Computed values

compound  space group  theory  result
Na₃SeF  No. 221  PBEsol  computed smallest direct gap 2.283 eV
TiPdAl  No. 194  r2SCAN  resistivity times mean free path, ρλ (along c) 4.925 10⁻¹⁶ Ω m²